{"compound": "CoCp(CO)2 adsorbed on α-cristobalite SiO2(101) with 4.9 F per nm²", "system": "undissociated, 0.61 molecules/nm²", "method": "rev-vdW-DF2//r2SCAN+rVV10", "remark": "not checked against measurements", "adsorption energy E_ads (negative = exothermic) [eV]": -0.48}
{"compound": "Ru(acac)3 on the H-covered Ru(10-15) surface (H coverage 8.9 nm⁻²)", "system": "1.69 nm² cell, acac: acetylacetonate", "method": "rev-vdW-DF2", "remark": "this method missed its lab check on clean surfaces", "E_ads (negative if bound) [eV]": -3.71, "change in adsorption energy relative to the clean surface (positive = weaker binding) [eV]": 1.88}
{"compound": "Si2H6 adsorbate on a tetragonal MoSi2(112) slab with Si termination and a pre-existing Cl adlayer of 4.8 atoms nm⁻²", "system": "A = 1.24 nm²", "method": "optB88-vdW//rev-vdW-DF2", "remark": "the same calculation in rev-vdW-DF2 missed its lab check on clean surfaces", "E_ads (negative if bound) [eV]": -0.45, "change in adsorption energy relative to the clean surface (positive = weaker binding) [eV]": 0.02}
{"compound": "N2O adsorbed on Ir(111) precovered with 7.8 Cl per nm²", "system": "1.03 nm² cell", "method": "optB88-vdW//rev-vdW-DF2", "remark": "the same calculation in rev-vdW-DF2 missed its lab check on clean surfaces; the search may have missed a lower arrangement of the layer", "E_ads (negative if bound) [eV]": -0.23}
{"compound": "AlH(CH3)2 on chlorine-covered, Al-terminated θ-CuAl2(001) (Cl coverage 9.6 nm⁻²)", "system": "A = 1.46 nm²", "method": "rev-vdW-DF2", "remark": "this method missed its lab check on clean surfaces; the surface itself rearranges; the layer rearranges into a higher form than its reference, and a lower one may exist; the layer has a lower arrangement that the search missed; may include a further rebuilding of the surface", "E_ads (negative if bound) [eV]": -1.20}
{"compound": "Co(tmeda)Cl2 adsorbed on Si-terminated CoSi2(111) precovered with 2.7 N(CH3)2 per nm²", "system": "1.49 nm² cell, tmeda: tetramethylethylenediamine", "method": "rev-vdW-DF2", "remark": "this method missed its lab check on clean surfaces; a bond is so stretched that an adsorbate may be little more than its pieces; includes a transfer of charge that depends on the cell, and is probably overstated", "E_ads (negative if bound) [eV]": -1.75}
{"compound": "CH3CH2CH3 adsorbed on Al-terminated D023-ZrAl3(110)", "method": "optB88-vdW//rev-vdW-DF2", "remark": "the same calculation in rev-vdW-DF2 missed its lab check", "E_ads (negative if bound) [eV]": -0.36, "E_form using CH4 gas and H2 gas as references [eV]": 0.98}
{"compound": "Al(CH3)3 on Rh(111) in the presence of preadsorbed acac (1.3 ligands/nm²)", "system": "1.57 nm² cell, acac: acetylacetonate", "method": "RPBE//rev-vdW-DF2", "remark": "the same calculation in rev-vdW-DF2 missed its lab check on clean surfaces", "E_ads (negative if bound) [eV]": -0.60}
{"compound": "H2 adsorbed on Si-terminated tetragonal WSi2(112) precovered with 14.5 Si per nm²", "system": "1.24 nm² cell", "method": "RPBE//rev-vdW-DF2", "remark": "the same calculation in rev-vdW-DF2 missed its lab check on clean surfaces; the surface itself rearranges; the layer rearranges into a lower form than its reference; an adsorbed state may be short-lived; the search may have missed a lower arrangement of the layer", "E_ads (negative if bound) [eV]": -0.21, "change in adsorption energy relative to the clean surface (positive = weaker binding) [eV]": -0.23}
{"compound": "GeH4/GaAs(110), clean surface", "system": "undissociated, 0.74 molecules/nm²", "method": "r2SCAN+rVV10", "remark": "this method missed its lab check", "adsorption energy E_ads (negative = exothermic) [eV]": -0.37}
{"compound": "TaF4 on Al3Ta(110) with Al termination and an I precoverage of 2.9 per nm²", "system": "A = 1.4 nm²", "method": "r2SCAN+rVV10//rev-vdW-DF2", "remark": "the same calculation in rev-vdW-DF2 missed its lab check on clean surfaces", "E_ads (negative if bound) [eV]": -3.38, "change in adsorption energy relative to the clean surface (positive = weaker binding) [eV]": -0.07}
{"compound": "trisilylamine adsorbed on fluorinated anatase TiO2(101), with 5.2 terminal F and 5.2 bridging F per nm²", "system": "undissociated, 0.86 molecules/nm²", "method": "r2SCAN+rVV10", "remark": "not checked against measurements; the gap nearly closes, so it's sensitive to the cell and method; at best metastable, as a reacted form is lower in r2SCAN+rVV10", "adsorption energy E_ads (negative = exothermic) [eV]": -0.41}
{"compound": "NF3/In0.5Ga0.5As(110), clean surface", "system": "undissociated, 0.69 molecules/nm²", "method": "rev-vdW-DF2//r2SCAN+rVV10", "remark": "the same calculation in r2SCAN+rVV10 missed its lab check; the alloy is an ordered stand-in; at best metastable, as a reacted form is lower in r2SCAN+rVV10", "adsorption energy E_ads (negative = exothermic) [eV]": -0.15}
{"compound": "WF6 on fluorinated α-Al2O3(0001), terminal F density 5.1 nm⁻², bridging F density 5.1 nm⁻²", "system": "undissociated, 0.73 molecules/nm²", "method": "HSE06-D3//r2SCAN+rVV10", "remark": "not checked against measurements", "adsorption energy E_ads (negative = exothermic) [eV]": -0.58}
{"compound": "InMe3 adsorbed on bare tetragonal SrTiO3(001), SrO-ended", "system": "coverage 0.83 per nm², intact", "method": "ωB97M-V//r2SCAN+rVV10", "remark": "not checked against measurements; the real surface's reconstruction is left out", "adsorption energy E_ads (negative = exothermic) [eV]": -2.22}
{"compound": "SiMe3Cl adsorbed on Ge(100)-(2×1), with one SH and one H on each dimer, and every SH on the same side of the row", "system": "undissociated, 0.78 molecules/nm²", "method": "ωB97M-V//r2SCAN+rVV10", "remark": "not checked against measurements", "adsorption energy E_ads (negative = exothermic) [eV]": -0.43}
{"compound": "SiHCl3 on Si-terminated NiSi2(111) with a preadsorbed CO density of 7.8 × 10¹⁴ cm⁻²", "system": "A = 1.15 nm²", "method": "rev-vdW-DF2", "remark": "this method missed its lab check on clean surfaces; the surface itself rearranges; the layer rearranges into a lower form than its reference; the layer is metastable", "E_ads (negative if bound) [eV]": -0.44, "change in adsorption energy relative to the clean surface (positive = weaker binding) [eV]": -0.04}
{"compound": "MoOF4 adsorbed on CO-precovered Mo(110) with 10.7 CO per nm²", "system": "A = 1.12 nm²", "method": "RPBE//rev-vdW-DF2", "remark": "the same calculation in rev-vdW-DF2 missed its lab check on clean surfaces; a ligand has nearly left the adsorbed molecule", "E_ads (negative if bound) [eV]": 1.05}
{"compound": "CH3OH adsorbate on the Si termination of HfSi(210) (axis convention b < c < a)", "method": "rev-vdW-DF2", "remark": "this method missed its lab check", "E_ads (negative if bound) [eV]": -1.16, "formation energy E_f with respect to gaseous CH4, H2O and H2 [eV]": 0.02}
{"compound": "octafluorocyclobutane adsorbed on bare monoclinic HfO2(001)", "system": "coverage 0.95 per nm², intact", "method": "HSE06-D3//r2SCAN+rVV10", "remark": "not checked against measurements; the surface is metastable, as it has a lower form; a bond of the surface opens", "adsorption energy E_ads (negative = exothermic) [eV]": -0.70}
{"compound": "SiHMe3 adsorbed on bare wurtzite ZnO(10-10)", "system": "undissociated, 0.75 molecules/nm²", "method": "rev-vdW-DF2//r2SCAN+rVV10", "remark": "not checked against measurements; at best metastable, as a reacted form is lower in r2SCAN+rVV10", "adsorption energy E_ads (negative = exothermic) [eV]": -0.78}
{"compound": "SiF4/fluorinated rutile-SnO2(110) (F_t 4.7 nm⁻², F_br 4.7 nm⁻²)", "system": "undissociated, 0.78 molecules/nm²", "method": "RPBE-D3//r2SCAN+rVV10", "remark": "not checked against measurements; depends on the slab's thickness", "adsorption energy E_ads (negative = exothermic) [eV]": -0.20}
{"compound": "MeCpH adsorbed on Hf/N-terminated HfN(100)", "system": "MeCpH: 1-methylcyclopentadiene", "method": "rev-vdW-DF2", "remark": "this method missed its lab check", "E_ads (negative if bound) [eV]": -1.66, "E_form using CH4 gas and H2 gas as references [eV]": 4.81}
{"compound": "GaMe3 adsorbed on GaN(10-10), with one NH2 on each top Ga and one H on each top N", "system": "undissociated, 1.01 molecules/nm²", "method": "RPBE-D3//r2SCAN+rVV10", "remark": "not checked against measurements", "adsorption energy E_ads (negative = exothermic) [eV]": -0.99}
{"compound": "C2H4 adsorbed on Al/Rh-terminated RhAl(110) precovered with 4.0 Al(CH3) per nm²", "system": "1.01 nm² cell", "method": "optB88-vdW//rev-vdW-DF2", "remark": "the same calculation in rev-vdW-DF2 missed its lab check on clean surfaces; the layer rearranges into a lower form than its reference", "E_ads (negative if bound) [eV]": -0.93, "change in adsorption energy relative to the clean surface (positive = weaker binding) [eV]": 0.10}
{"compound": "Al(CH3)3 on NiAl(110) (Al/Ni termination) precovered by 1-dimethylamino-2-propoxide at 2.4 per nm²", "system": "1.64 nm² cell, dmap: 1-dimethylamino-2-propoxide", "method": "optB88-vdW//rev-vdW-DF2", "remark": "the same calculation in rev-vdW-DF2 missed its lab check on clean surfaces; the layer has a lower arrangement that the search missed", "E_ads (negative if bound) [eV]": -0.55}
{"compound": "CF2C(OH)CHC(CF3)OH on Al/Cu-terminated η2-CuAl(001) (axis setting b < c < a)", "method": "r2SCAN+rVV10//rev-vdW-DF2", "remark": "the same calculation in rev-vdW-DF2 missed its lab check", "E_ads (negative if bound) [eV]": -2.53, "formation energy referenced to gas-phase H2O, CH4, HF and H2 [eV]": 8.47}
{"compound": "Hf(NEtMe)4 adsorbed on hydroxylated β-Ga2O3(010), with 5.8 terminal OH and 5.8 bridging OH per nm²", "system": "undissociated, 0.49 molecules/nm²", "method": "rev-vdW-DF2//r2SCAN+rVV10", "remark": "not checked against measurements; at best metastable, as a reacted form is lower in r2SCAN+rVV10", "adsorption energy E_ads (negative = exothermic) [eV]": -1.05}
{"compound": "atomic Cl adsorbed on Si-terminated Mo3Si(110) precovered with 14.8 Si per nm²", "system": "1.35 nm² cell", "method": "r2SCAN+rVV10//rev-vdW-DF2", "remark": "the same calculation in rev-vdW-DF2 missed its lab check on clean surfaces; the surface itself rearranges; the layer rearranges into a higher form than its reference, and a lower one may exist; the layer has a lower arrangement that the search missed", "E_ads (negative if bound) [eV]": -3.34, "change in adsorption energy relative to the clean surface (positive = weaker binding) [eV]": 0.00}
{"compound": "BCl3 adsorbed on fluorinated rutile GeO2(110), with 5.6 terminal F and 5.6 bridging F per nm²", "system": "coverage 0.93 per nm², intact", "method": "r2SCAN+rVV10", "remark": "not checked against measurements; depends on the slab's thickness; at best metastable, as a reacted form is lower in r2SCAN+rVV10", "adsorption energy E_ads (negative = exothermic) [eV]": -0.37}